DFT results

With r2SCAN+U with the gap of HSE06, with independent particles, we obtain for Mn$_{4}$Ta$_{2}$O$_{9}$ [P$\bar{3}$c1, no. 165] a film's extinction coefficient k at 193 nm of 0.63 and a film's refractive index n at 193 nm of 2.44.
With r2SCAN, with independent particles, we obtain for TiW$_{7}$ [Im$\bar{3}$m, no. 229] a film's extinction coefficient k at 193 nm of 3.57, a film's refractive index n at 193 nm of 1.40 and a thickness for an optical density of 3 at 193 nm of 30 nm.
With r2SCAN+D4, with independent particles, we obtain for Sb$_{2}$Se [P$\bar{3}$m1, no. 164] a film's extinction coefficient k at 193 nm of 1.58 and a film's refractive index n at 193 nm of 0.82.
Calculations on Mg$_{11}$V$_{6}$O$_{26}$ [P$\bar{1}$, no. 2] with r2SCAN+U with the gap of HSE06, with independent particles yield a film's extinction coefficient k at 193 nm of 0.84 and a film's refractive index n at 193 nm of 2.21.
With r2SCAN, with independent particles, we obtain for SrNiSn$_{3}$ [I4mm, no. 107] a film's extinction coefficient k at 193 nm of 1.99 and a film's refractive index n at 193 nm of 0.84.
With r2SCAN with the gap of HSE06, with independent particles, we obtain for Sc$_{2}$Br$_{2}$Cl [C2/m, no. 12] a film's extinction coefficient k at 193 nm of 0.79 and a film's refractive index n at 193 nm of 2.02.
With r2SCAN, with independent particles, we obtain for YMg$_{4}$Cu [Cmmm, no. 65] a film's extinction coefficient k at 193 nm of 1.52 and a film's refractive index n at 193 nm of 0.51.
Calculations on Sb2TeI [R-3m] with r2SCAN+rVV10 with the gap of HSE06, with independent particles yield a film's extinction coefficient k at 193 nm of 1.57 and a film's refractive index n at 193 nm of 0.89.
Calculations on V$_{2}$Si$_{2}$O$_{7}$ [P$\bar{1}$, no. 2] with r2SCAN+U with the gap of HSE06, with independent particles yield a film's extinction coefficient k at 193 nm of 0.25 and a film's refractive index n at 193 nm of 2.21.
With r2SCAN+U with the gap of HSE06, with independent particles, we obtain for HgCr$_{2}$O$_{4}$ [Fd$\bar{3}$m, no. 227] a film's extinction coefficient k at 193 nm of 0.85 and a film's refractive index n at 193 nm of 2.36.
With r2SCAN+rVV10 with the gap of HSE06, with independent particles, we obtain for GeSb$_{2}$Te$_{4}$ [R3m, no. 160] a film's extinction coefficient k at 193 nm of 1.59 and a film's refractive index n at 193 nm of 1.24.
Calculations on Lu$_{2}$Ru [I4/mcm, no. 140] with r2SCAN, with independent particles yield a film's extinction coefficient k at 193 nm of 1.61, a film's refractive index n at 193 nm of 1.36 and a thickness for an optical density of 3 at 193 nm of 68 nm.
Calculations on LiZr$_{2}$Sb$_{3}$ [P$\bar{4}$m2, no. 115] with r2SCAN+rVV10, with independent particles yield a film's extinction coefficient k at 193 nm of 2.28 and a film's refractive index n at 193 nm of 1.44.
Calculations on V$_{4}$Zn$_{5}$ [I4/mmm, no. 139] with r2SCAN, with independent particles yield a film's extinction coefficient k at 193 nm of 2.62 and a film's refractive index n at 193 nm of 1.25.
With r2SCAN, with independent particles, we obtain for CuAl2-type Fe$_{2}$B a film's extinction coefficient k at 193 nm of 1.92, a film's refractive index n at 193 nm of 1.61 and a thickness for an optical density of 3 at 193 nm of 56 nm.
With r2SCAN+U with the gap of HSE06, with independent particles, we obtain for scheelite-type TbCrO$_{4}$ a film's extinction coefficient k at 193 nm of 0.85 and a film's refractive index n at 193 nm of 2.49.
Calculations on Bi$_{2}$GeS$_{4}$ [R$\bar{3}$m, no. 166] with r2SCAN with the gap of HSE06, with independent particles yield a film's extinction coefficient k at 193 nm of 1.93 and a film's refractive index n at 193 nm of 0.98.
With r2SCAN, with independent particles, we obtain for MoRu$_{2}$ [Cmcm, no. 63] a film's extinction coefficient k at 193 nm of 2.91, a film's refractive index n at 193 nm of 0.88 and a thickness for an optical density of 3 at 193 nm of 38 nm.
With r2SCAN, with independent particles, we obtain for BaGdSb [I4/mmm, no. 139] a film's extinction coefficient k at 193 nm of 1.90, a film's refractive index n at 193 nm of 1.28 and a thickness for an optical density of 3 at 193 nm of 58 nm.
With r2SCAN, with independent particles, we obtain for alpha-Zr [P6$_{3}$/mmc, no. 194] a film's extinction coefficient k at 193 nm of 2.12 and a film's refractive index n at 193 nm of 0.71.
Calculations on Bi$_{8}$Se$_{7}$ [P$\bar{3}$m1, no. 164] with r2SCAN+rVV10, with independent particles yield a film's extinction coefficient k at 193 nm of 1.36 and a film's refractive index n at 193 nm of 0.83.
With r2SCAN, with independent particles, we obtain for LaTb$_{4}$S$_{6}$ [Cmcm, no. 63] a film's extinction coefficient k at 193 nm of 1.69, a film's refractive index n at 193 nm of 2.34 and a thickness for an optical density of 3 at 193 nm of 61 nm.
With r2SCAN+rVV10, with independent particles, we obtain for sulphotsumoite (Bi$_{3}$Te$_{2}$S) a film's extinction coefficient k at 193 nm of 1.31 and a film's refractive index n at 193 nm of 1.14.
Calculations on Mg14SnBi [P-6m2] with r2SCAN, with independent particles yield a film's extinction coefficient k at 193 nm of 1.60 and a film's refractive index n at 193 nm of 0.17.
With r2SCAN+rVV10 with the gap of HSE06, with independent particles, we obtain for Tm$_{2}$Te$_{3}$ [Fddd, no. 70] a film's extinction coefficient k at 193 nm of 2.02 and a film's refractive index n at 193 nm of 2.02.
Calculations on antiperovskite Ba$_{3}$SnO with r2SCAN+rVV10, with independent particles yield a film's extinction coefficient k at 193 nm of 1.13, a film's refractive index n at 193 nm of 0.89 and a thickness for an optical density of 3 at 193 nm of 100 nm.
With r2SCAN with the gap of HSE06, with independent particles, we obtain for langasite-type Ca$_{3}$Ga$_{3}$TaSi$_{2}$O$_{14}$ a film's extinction coefficient k at 193 nm of 0.19 and a film's refractive index n at 193 nm of 2.28.
Calculations on Zr3Zn3O [Fd-3m] with r2SCAN+rVV10, with independent particles yield a film's extinction coefficient k at 193 nm of 2.52 and a film's refractive index n at 193 nm of 1.39.
Calculations on Li$_{4}$CaZn$_{2}$ [Cmmm, no. 65] with r2SCAN, with independent particles yield a film's extinction coefficient k at 193 nm of 1.15 and a film's refractive index n at 193 nm of 0.69.
Calculations on stannite CuZn$_{2}$GaSe$_{4}$ [I$\bar{4}$2m, no. 121] with r2SCAN with the gap of HSE06, with independent particles yield a film's extinction coefficient k at 193 nm of 1.59 and a film's refractive index n at 193 nm of 2.93.
With r2SCAN+rVV10, with independent particles, we obtain for Ca$_{4}$LaTe$_{5}$ [I4/m, no. 87] a film's extinction coefficient k at 193 nm of 1.94 and a film's refractive index n at 193 nm of 1.89.
Calculations on zinc-blende CdTe [F-43m] with r2SCAN with the gap of HSE06, with independent particles yield a film's extinction coefficient k at 193 nm of 1.95, a film's refractive index n at 193 nm of 2.01 and a thickness for an optical density of 3 at 193 nm of 54 nm.